HISS predicts that L12 trinickel aluminide (remark: without LO-TO splitting) has a top optical phonon of 342 cm⁻¹.
MACE-MPA-0 (machine-learned potential) gives Ti4N3 (Cmmm) (-2.25% uniaxial strain along [010], other dimensions held) (remark: without LO-TO splitting) a top optical phonon of 621 cm⁻¹.
LDA predicts that TaW2Mo2C5 (P3m1, trigonal) (remark: doubtful: it includes the strain energy of another functional's geometry) has an energy of formation of -0.23 eV per atom.
In experiments on unstrained ZnGeAs2 (chalcopyrite, I-42d), the band gap is 1.15 eV (at Γ). HSE06 gives chalcopyrite ZnGeAs2 (I-42d) (+1.2% biaxial strain in the (001) plane) a calculated band gap of 0.85 eV.
HISS gives Na2HgSiS4 (I-42m) (-4.5% uniaxial strain along [110]) a volume of 23.4 Å³ per atom.
r2SCAN predicts that TiMoAl4 (Amm2, orthorhombic) has a volume of 15.3 Å³ per atom.
r2SCAN+rVV10 gives ZrWCoSi2 (F222, orthorhombic) a density of states within about 0.4 eV of the Fermi level of 0.598 states/eV per atom, a spin polarisation near the Fermi level of -15.58 % and a largest spin moment on one atom of 1.570 μB.
As measured, unstrained SrHfO3 (cubic perovskite, Pm-3m) has a band gap of 6.1 eV. r2SCAN predicts that strontium hafnium oxide (R-3, rhombohedral) (+2% equibiaxial strain in (0001)) has a calculated band gap of 4.99 eV.